{"compound": "5-layer stack of BN in Ab Ba Ac Ca Ac stacking", "system": "sites lettered from the bottom, anions in capitals", "method": "r2SCAN+rVV10", "remark": "not checked against measurements", "E_CBM(M) − E_vac (top side) [eV]": -1.234, "fraction of the CBM state localized on layer 1 from the bottom [%]": 2, "fraction of the CBM state localized on layer 2 from the bottom [%]": 15, "fraction of the CBM state localized on layer 3 from the bottom [%]": 34, "fraction of the CBM state localized on layer 4 from the bottom [%]": 39, "fraction of the CBM state localized on layer 5 from the bottom [%]": 11}
{"compound": "gas-phase reaction Mo(O)HCl2 → MoOCl + HCl", "method": "CCSD(T)//PBE0-D3(BJ)", "remark": "not checked against measurements; a large T1 diagnostic; the program warned about an electronic state; the products need a change of spin", "one-step enthalpic barrier at 298 K [kJ mol⁻¹]": 240.5}
{"compound": "CH4 adsorbate on a clean RuAl(110) substrate", "system": "coverage 1.00 per nm², intact", "method": "r2SCAN+rVV10", "remark": "this method missed its lab check", "electronic adsorption energy ΔE_ads, exothermic negative [eV]": -0.26}
{"compound": "methylated amorphous SiO2 (a model of SiOCH), with 2.8 Si-CH3 and 1.4 OH per nm²", "system": "reaction C-H* + RuO4 → C-(RuO4·H)* at a full inhibitor layer of octylphosphonic acid (bound by OctPO3H2 + OH* → PC8H18O3* + H2O; 0.7 per nm²), 1.45 nm² cell, gas at 10 Pa", "method": "transition-state theory on r2SCAN+rVV10", "remark": "not checked against measurements; an unconfirmed saddle; one patch of a glass that a learned potential made; the slab may have a lower form; with estimated vibrations", "log10 of the frequency factor for reaction of the adsorbed molecule in s⁻¹ at 250 °C": 11.5, "log10[k(250 °C)/s⁻¹] for the adsorbed precursor state reacting": 0.6}